We ran HSE06 on N substituting for O (next to 2 Ru) in Sr2TiRuO6 (space group P4/mmm) (16.7% N) and found that its net magnetic moment of the simulation cell (spin only) is 0.888 μ_B and its largest local magnetic moment (spin contribution) is 0.573 μ_B. We ran PBEsol on a neutral H interstitial in ScCu3In2O6 (space group C2/m) (36-atom cell) (remark: doubtful: the moment doesn't fit the electron count, so bands are partly filled on this k-mesh) and found that its net magnetic moment of the simulation cell (spin only) is 0.889 μ_B and its largest local magnetic moment (spin contribution) is 0.161 μ_B. We ran HSE06 on a neutral vacant thallium site (VTl) in a sheet of thallium(I) oxide (36 atoms per supercell) (remark: doubtful) and found that its net magnetic moment of the simulation cell (spin only) is 1 μ_B. We ran PBE on a neutral N interstitial in AlN (space group I4/mmm) (under -2% of biaxial strain in the (001) plane, 32-atom cell) and found that its net magnetic moment of the simulation cell (spin only) is 1 μ_B and its largest local magnetic moment (spin contribution) is 0.126 μ_B. When carbon substituting for nitrogen (CN) (site 4 of 4) in alpha-germanium nitride (1 in every 16 substituted) is calculated with PBE+D3(BJ), the net magnetic moment of the simulation cell (spin only) is 1 μ_B and the largest local magnetic moment (spin contribution) is 0.841 μ_B. When copper substituting for cadmium (CuCd) (site 2 of 2) in Zn3Cd2MgO6 (space group R3, no. 146) (1 in every 4 substituted) is calculated with PBE, the net magnetic moment of the simulation cell (spin only) is 1 μ_B and the largest local magnetic moment (spin contribution) is 0.595 μ_B. We ran PBE on N substituting for O in α-Al2O3 (space group R-3c) (1 in 24) and found that its net magnetic moment of the simulation cell (spin only) is 1 μ_B and its largest local magnetic moment (spin contribution) is 0.548 μ_B. When a neutral vacant iron site (VFe) in FeCrO3 (space group R-3, no. 148) (40 atoms per supercell) is calculated with PBEsol, the net magnetic moment of the simulation cell (spin only) is 14 μ_B and the largest local magnetic moment (spin contribution) is 3.417 μ_B. When Ge substituting for B in calcite-type ScBO3 (space group R-3c) (1 in 8) is calculated with PBE, the net magnetic moment of the simulation cell (spin only) is 1 μ_B and the largest local magnetic moment (spin contribution) is 0.247 μ_B. When a neutral In vacancy (4-fold site) in Ba2In2O5 (space group Ima2) (36-atom cell) is calculated with PBEsol (remark: doubtful: the moment doesn't fit the electron count, so bands are partly filled on this k-mesh), the net magnetic moment of the simulation cell (spin only) is 2.667 μ_B and the largest local magnetic moment (spin contribution) is 0.588 μ_B. We ran r2SCAN on a neutral vacant oxygen site (VO) (next to 1 W) in MoWO6 (space group P4mm, no. 99) (32 atoms per supercell) (remark: doubtful) and found that its net magnetic moment of the simulation cell (spin only) is 0.444 μ_B and its largest local magnetic moment (spin contribution) is 0.069 μ_B. When bromine substituting for selenium (BrSe) in a sheet of gallium selenide (1 in every 18 substituted) is calculated with r2SCAN (remark: doubtful), the net magnetic moment of the simulation cell (spin only) is 0.500 μ_B and the largest local magnetic moment (spin contribution) is 0.016 μ_B. When I substituting for S in rock-salt SrS (space group Fm-3m) (1 in 16) is calculated with PBE (remark: doubtful: the moment doesn't fit the electron count, so bands are partly filled on this k-mesh), the net magnetic moment of the simulation cell (spin only) is 0.652 μ_B and the largest local magnetic moment (spin contribution) is 0.035 μ_B. We ran RPBE on a neutral O vacancy (site 4 of 5) in SrTiGeO5 (space group P21/c) (32-atom cell) and found that its net magnetic moment of the simulation cell (spin only) is 2 μ_B and its largest local magnetic moment (spin contribution) is 0.667 μ_B. When zinc substituting for gallium (ZnGa) in Ga2S2Te (space group I41md, no. 109) (6.25% Zn substitution) is calculated with PBEsol (remark: doubtful: the moment doesn't fit the electron count, so bands are partly filled on this k-mesh), the net magnetic moment of the simulation cell (spin only) is 0.501 μ_B and the largest local magnetic moment (spin contribution) is 0.116 μ_B. When C substituting for N (4-fold site) in TiGeN2O (space group Cm) (8.33% C) is calculated with LDA+U, the net magnetic moment of the simulation cell (spin only) is 0.999 μ_B and the largest local magnetic moment (spin contribution) is 0.265 μ_B. When a neutral vacant phosphorus site (VP) in cubic aluminum phosphide (32 atoms per supercell) is calculated with LDA (remark: doubtful: the moment doesn't fit the electron count, so bands are partly filled on this k-mesh), the net magnetic moment of the simulation cell (spin only) is 0.547 μ_B and the largest local magnetic moment (spin contribution) is 0.025 μ_B. When C substituting for N (next to 1 Ga and 3 In) in InGa3Al2N6 (space group P3m1) (16.7% C) is calculated with optB88-vdW (remark: doubtful), the net magnetic moment of the simulation cell (spin only) is 0.210 μ_B and the largest local magnetic moment (spin contribution) is 0.151 μ_B. When niobium substituting for titanium (NbTi) in zirconium titanate (space group C2/m, no. 12) (1 in every 6 substituted) is calculated with r2SCAN, the net magnetic moment of the simulation cell (spin only) is 1 μ_B and the largest local magnetic moment (spin contribution) is 0.242 μ_B. When Bi substituting for Ge (site 2 of 2) in SnGeSiN4 (space group Pm) (1 in 4) is calculated with r2SCAN (remark: doubtful), the net magnetic moment of the simulation cell (spin only) is 0.993 μ_B. We ran PBEsol on Bi substituting for Ti in HfTiO4 (space group C2/m) (16.7% Bi) and found that its net magnetic moment of the simulation cell (spin only) is 1 μ_B and its largest local magnetic moment (spin contribution) is 0.194 μ_B. When a neutral vacant antimony site (VSb) in Al3PAsSb (space group P3m1, no. 156) (24 atoms per supercell) is calculated with r2SCAN (remark: doubtful), the net magnetic moment of the simulation cell (spin only) is 1 μ_B. We ran PBEsol on Pb substituting for Al in AlGaO3 (space group P-1) (1 in 6) (remark: doubtful) and found that its net magnetic moment of the simulation cell (spin only) is 0.955 μ_B. When a neutral interstitial hydrogen atom (H_i) in ZrHf3S8 (space group P-3m1, no. 164) (36 atoms per supercell) is calculated with rVV10 (remark: doubtful), the net magnetic moment of the simulation cell (spin only) is 0.355 μ_B and the largest local magnetic moment (spin contribution) is 0.039 μ_B. We ran HSE06 on gallium substituting for ruthenium (GaRu) in SnRuSr2O6 (space group I4/m, no. 87) (1 in every 4 substituted) and found that its net magnetic moment of the simulation cell (spin only) is 7 μ_B and its largest local magnetic moment (spin contribution) is 1.656 μ_B. When a neutral vacant germanium site (VGe) in GeSiO4 (space group Pmn21, no. 31) (48 atoms per supercell) is calculated with PBEsol (remark: doubtful: the moment doesn't fit the electron count, so bands are partly filled on this k-mesh), the net magnetic moment of the simulation cell (spin only) is 2.726 μ_B and the largest local magnetic moment (spin contribution) is 0.341 μ_B. We ran PBE+D3(BJ) on a neutral vacant tungsten site (VW) (site 1 of 2) in MoW3S8 (space group Imm2, no. 44) (24 atoms per supercell) (remark: doubtful: the moment doesn't fit the electron count, so bands are partly filled on this k-mesh) and found that its net magnetic moment of the simulation cell (spin only) is 1.716 μ_B and its largest local magnetic moment (spin contribution) is 0.286 μ_B. When N substituting for O (next to 2 Hf and 1 Sn) in HfSnO4 (space group I41md) (12.5% N) is calculated with PBEsol, the net magnetic moment of the simulation cell (spin only) is 1 μ_B. When phosphorus substituting for oxygen (PO) (site 4 of 4) in W2GaCuO8 (space group P2, no. 3) (1 in every 16 substituted) is calculated with BLYP (remark: doubtful: the moment doesn't fit the electron count, so bands are partly filled on this k-mesh), the net magnetic moment of the simulation cell (spin only) is 0.737 μ_B and the largest local magnetic moment (spin contribution) is 0.337 μ_B. When neutral antisite magnesium on the aluminum sublattice (MgAl) in Al2Ga2CdMgO8 (space group Imm2, no. 44) (28 atoms per supercell) is calculated with r2SCAN, the net magnetic moment of the simulation cell (spin only) is 1 μ_B and the largest local magnetic moment (spin contribution) is 0.144 μ_B. We ran PBE+D3 on silicon substituting for nitrogen (SiN) in Al4AsN3 (space group P-43m, no. 215) (1 in every 12 substituted) (remark: doubtful) and found that its net magnetic moment of the simulation cell (spin only) is 0.255 μ_B and its largest local magnetic moment (spin contribution) is 0.020 μ_B. We ran PBE0 on Sn substituting for Sb (site 1 of 2) in Bi2Sb2STe5 (space group Cm) (1 in 6) (remark: doubtful) and found that its net magnetic moment of the simulation cell (spin only) is 0.500 μ_B and its largest local magnetic moment (spin contribution) is 0.076 μ_B.